Calculated properties

Calculations on an O atom (bonded to 1 In and 2 Ga; 3.11 Å from the defect) at interstitial H (charge +1; as a hydroxyl; nearest metals Ga at 2.5 Å, In at 2.9 Å, In at 2.9 Å, Ga at 3.0 Å and Ga at 3.2 Å) in amorphous In-Ga oxide (In:Ga = 1:2) with LAK on r2SCAN geometries (remark: such values missed their lab check; a learned potential made the glass; the structure isn't a minimum in HSE06) yield a quadrupole coupling C_Q of ¹⁷O of 3.59 MHz.
Calculations on an O atom (neighbours In at 2.08 Å (which has 5 O), In at 2.12 Å (5 O), In at 2.12 Å (6 O); 2.32 Å from the defect) at an O vacancy (charge +2; the missing O was bonded to 3 In and 1 Ga; nearest metals In at 2.4 Å, In at 2.5 Å, In at 2.5 Å, Ga at 2.5 Å and Ga at 3.2 Å) in a-In–Ga–Zn–O with cation ratio In:Ga:Zn = 1:4:1 with r2SCAN meta-GGA (remark: such values missed their lab check; a learned potential made the glass; includes a lasting rearrangement of the glass) yield a quadrupole coupling C_Q of ¹⁷O of 4.84 MHz and a field-gradient asymmetry η of 0.63.